{"compound": "Li4TaBiV2O12", "space_group": "R3", "method": "GGA-PBEsol", "elastic Debye temperature [K]": 460.0}